Calculated properties

Calculations on a Zn atom (bonded to 5 O at 1.97 to 2.27 Å) in amorphous InGaZnO4 of low density (5.24 g/cm³) (defect-free, quenched sample 2) with HSE06 on r2SCAN geometries (remark: such values missed their lab check; a learned potential made the glass) yield a quadrupole coupling C_Q of ⁶⁷Zn of 34.7 MHz.
Calculations on SiH adsorbed on Ir(111) (slab area 1.03 × 10⁻¹⁴ cm² per cell) with r2SCAN+rVV10//rev-vdW-DF2 yield a mean formation energy per adsorbate (1.0 per nm², against SiH4(g) and H2(g)) of -2.35 eV, a mean formation energy per adsorbate (3.9 per nm², against SiH4(g) and H2(g)) of -2.27 eV, a mean formation energy per adsorbate (5.8 per nm², against SiH4(g) and H2(g)) of -2.17 eV, a mean formation energy per adsorbate (7.8 per nm², against SiH4(g) and H2(g)) of -2.09 eV, a mean formation energy per adsorbate (9.7 per nm², against SiH4(g) and H2(g)) of -1.89 eV and a mean formation energy per adsorbate (10.7 per nm², against SiH4(g) and H2(g)) of -1.76 eV.
Calculations on the P_Si-Hᵢ complex in low quartz (silica) (charge 0, atom: O with 1 P at 1.63 Å and 1 Si at 1.64 Å, 1.6 Å from the defect) with r2SCAN ΔSCF (remark: such values missed their lab check) yield a core-level O 1s binding-energy shift (relative to the perfect crystal) of 0.00 eV, an initial-state part of the O 1s shift (relative to the perfect crystal) of 0.35 eV and a final-state (screening) part of the O 1s shift (relative to the perfect crystal) of -0.35 eV.
Calculations on the reaction HCOOH* + I* → HCOO* + HI* on the Mo(321) surface with optB88-vdW//rev-vdW-DF2 (remark: not checked against measurements) yield a reaction energy (each species adsorbed separately) of 0.99 eV.